Compound	System	Functional	Remark	Standard Gibbs free energy change at 25 °C [kJ/mol]
aqueous conversion of [Zr(C3H2O4)2(OH)(H2O)2]⁻ (pentagonal bipyramidal, singlet, ligand bound by 4 carboxyl O) to [Zr(C3H2O4)2(OH)(H2O)]⁻ (octahedral, singlet, ligand bound by 4 carboxyl O)	balanced by liquid water; ligand, in any protonation state: malonate	LC-ωPBE-D3(BJ)/SMD//B3LYP-D4 with no outer waters	not checked against measurements	-6.9
the aqueous conversion of [Au(C3H2O4)2]⁻ (square planar, singlet, ligand bound by 4 carboxyl O) to [Au(C3H2O4)(C3H3O4)(OH)]⁻ (square planar, singlet, ligand bound by 3 carboxyl O, protonated at carboxyl O)	balanced by liquid water; ligand, in any protonation state: malonate	r2SCAN-D4/SMD//B3LYP-D4 with no outer waters	not checked against measurements	9.9
aqueous conversion of [Co(C6H4O7)(H2O)3]⁻ (octahedral, singlet, ligand bound by 1 alcohol O and 2 carboxyl O) to [Co(C6H5O7)(OH)(H2O)2]⁻ (octahedral, quintet, ligand bound by 1 alcohol O and 2 carboxyl O, protonated at carboxyl O)	balanced by liquid water; ligand, in any protonation state: citrate	r2SCAN-D4/SMD//B3LYP-D4 with no outer waters	not checked against measurements	25.3
aqueous conversion of [Ni(NH3)4(H2O)2]³⁺ (octahedral, doublet) to [Ni(NH3)4(H2O)2]³⁺ (octahedral, quartet)	-	ωB97M-V/SMD//B3LYP-D4 with no outer waters	not checked against measurements	120.7
aqueous conversion of [Ce(CH4N2O)(H2O)7]³⁺ (dodecahedral, doublet, ligand bound by 1 carbonyl O) to [Ce(CH4N2O)(H2O)8]³⁺ (capped square antiprismatic, doublet, ligand bound by 1 carbonyl O)	balanced by liquid water; ligand, in any protonation state: urea	r2SCAN-D4/SMD//B3LYP-D4 with no outer waters	not checked against measurements; Ce's f orbital was held fixed, which can move it by several kJ/mol	-2.1
aqueous conversion of [V(C2H4O2)(OH)(H2O)4]²⁺ (octahedral, triplet, ligand bound by 1 carboxyl O, protonated at carboxyl O) to [V(C2H3O2)(H2O)5]²⁺ (capped trigonal prismatic, triplet, ligand bound by 2 carboxyl O)	balanced by liquid water; ligand, in any protonation state: acetate	LC-ωPBE-D3(BJ)/SMD//B3LYP-D4 with no outer waters	not checked against measurements	11.4
the aqueous conversion of [Hg(C6H5N3)(H2O)5]²⁺ (distorted octahedral, singlet, ligand bound by 1 ring N, protonated at ring N) to [Hg(C6H5N3)(H2O)3]²⁺ (seesaw, singlet, ligand bound by 1 ring N, protonated at ring N)	balanced by liquid water; ligand, in any protonation state: benzotriazole	PBE0-D3(BJ)/SMD//B3LYP-D4 with no outer waters	not checked against measurements	-6.8
the aqueous conversion of [Mn(C2H5O7P2)(H2O)4]⁻ (octahedral, sextet, ligand bound by 2 phosphoryl O, protonated at alcohol O and phosphoryl O) to [Mn(C2H5O7P2)(H2O)3]⁻ (octahedral, sextet, ligand bound by 3 phosphoryl O, protonated at alcohol O and phosphoryl O)	balanced by liquid water; ligand, in any protonation state: 1-hydroxyethane-1,1-diphosphonate	LC-ωPBE-D3(BJ)/SMD//B3LYP-D4 with no outer waters	not checked against measurements	-4.7
aqueous conversion of [WO2(C4H3O5)(OH)]²⁻ (octahedral, singlet, ligand bound by 1 alcohol O and 2 carboxyl O) to [WO2(C4H3O5)(OH)(H2O)]²⁻ (octahedral, singlet, ligand bound by 1 alcohol O and 1 carboxyl O)	balanced by liquid water; ligand, in any protonation state: L-malate	ωB97M-V/SMD//B3LYP-D4 with 12 explicit outer waters and a learned potential's vibrations	not checked against measurements; unsure by about 10 kJ/mol	6.0
aqueous conversion of [Ce(C5H7O2)(OH)(H2O)6]²⁺ (capped square antiprismatic, singlet, ligand bound by 2 carbonyl O) to [Ce(C5H7O2)(OH)(H2O)5]²⁺ (dodecahedral, singlet, ligand bound by 2 carbonyl O)	balanced by liquid water; ligand, in any protonation state: acetylacetonate	ωB97M-V/SMD//B3LYP-D4 with 12 explicit outer waters and a learned potential's vibrations	not checked against measurements; unsure by about 10 kJ/mol	9.0